Calculated properties

Within DFT-HSE06, Se_As-H_i in zinc-blende GaAs (charge +1, spin 1/2, about C3v symmetry, nucleus: As with 4 Ga at 2.42 to 2.45 Å, 4.61 Å from the atom with the most spin, mean of 3 alike) (remark: this charge is never the stable one) is found to have a ⁷⁵As NQCC of -11.2 MHz, an EFG asymmetry (Vxx − Vyy)/Vzz of 0.82, a Voronoi spin population of the atom of 0.035 electrons, a local s-channel spin population (PAW-sphere projection) of 0.001 electrons, a Np↑ − Np↓ in the atom's PAW sphere of 0.016 electrons and a d-projected spin magnetization within the atom's PAW sphere of 0.001 electrons.